FeKAs (space group P4/nmm), Cu replacing Fe, 1 in 8 / mBEEF (remark: doubtful: it includes the strain energy of another functional's geometry) / energy of substitution: -1.4 eV
Ga6PdRu5 (space group C2/m), Cd replacing Ga (next to 6 Ga, 1 Pd and 7 Ru), 1 in 12 / DFT-HSE06 / energy of substitution: 2.1 eV
GaTi4Ge7 (space group C2), Pb replacing Ge (site 1 of 5), 1 in 28 / r²SCAN+rVV10+SOC (remark: doubtful: it includes the strain energy of another functional's geometry) / energy of substitution: 1.5 eV
ReCaBa2O6 (space group I4/m), Ta replacing Re, 1 in 4 / DFT-r2SCAN / energy of substitution: -5.2 eV
V5B6 (space group Cmmm), Fe replacing vanadium (site 2 of 3), 1 in 20 / DFT-PBEsol / energy of substitution: 1.4 eV
MnFe (space group P-6m2), Mo substituting for Fe, 1 in 18 / BEEF-vdW / energy of substitution: 0.6 eV
Al4Au3MgCa2 (space group C222), Sn replacing Al (site 3 of 3), 1 in 12 / r²SCAN+D3(BJ)-ATM / energy of substitution: -0.3 eV
Y4SiSb2 (space group I-42d), Bi replacing Sb, 1 in 8 / DFT-PBEsol / energy of substitution: 0.6 eV